Simulation summary

In2Pd8P (P4/mmm) | r2SCAN | optical dielectric constant (real part, 633 nm): -11 | ε2 at 633 nm: 25